First-principles data

At the HISS level, iron at an interstitial site (Feᵢ) in monoclinic hafnium oxide (spin magnetic moments of 3 and 4 μB in charge states +3 and +2, respectively) (remark: a lower electronic state was found; such barriers missed their lab check, and real ones can be far lower) shows a classical e⁻ capture barrier (CCD curve crossing, q_initial = +3) of 1.40 eV and a nonradiative electron capture barrier in the Marcus approximation, charge state +3 before capture of 1.48 eV. At the GGA-PBEsol level, W_6 cluster on the clean m-ZrO₂(1̄11) surface (lowest-energy structure found, unreacted with the surface) (remark: the same calculation in r2SCAN+rVV10 missed its lab check; rests on an intact structure that is metastable against reacting with the surface) shows an energy gain per atom on clustering of isolated adatoms (positive if clustering is favourable) of 2.99 eV, a binding energy of one atom to the rest of the adsorbed cluster, relative to an isolated adatom (positive if bound) of 3.75 eV, a ΔE per atom relative to bulk metal of 2.76 eV, a per-atom atomisation energy of the adsorbed cluster into gas-phase atoms, leaving the clean slab of 6.38 eV, a binding energy relative to separate adsorbed clusters of 4 and 2 atoms (positive if bound) of 4.75 eV and a binding energy relative to separate adsorbed clusters of 3 and 3 atoms (positive if bound) of 4.98 eV. At the LAK on r2SCAN geometries level, an O atom (bonded to 3 Zn; 3.44 Å from the defect) at interstitial H (charge +1; as a hydroxyl; nearest metals Zn at 2.4 Å, Zn at 2.5 Å, Zn at 2.5 Å, Zn at 2.6 Å and In at 2.7 Å) in non-crystalline In-Zn oxide of metal composition In:Zn = 1:5 (remark: such values missed their lab check; a learned potential made the glass) shows a C_Q (e²qQ/h) of ¹⁷O of 4.14 MHz. At the optB88-vdW on rev-vdW-DF2 geometries level, an ordered monolayer of the thiol C7H8S (R-SH → RS* + H*, R = benzyl, H* on a surface anion) on bare GaN(10-10) (4.06 molecules per nm², 2 per cell) (remark: not checked against measurements) shows an average reaction energy per adsorbate (uncoated surface and gas as reference, negative = favourable) of -3.30 eV.